DFT results

[the study of a defect (r2SCAN+rVV10, against HSE06's band edges)] Si2Se in Cmcm, interstitial Zn: defect formation energy at mid-gap under the most favorable growth conditions = 2.12 eV, energy to form the interstitial from its elemental reservoir at a mid-gap Fermi level = 1.22 eV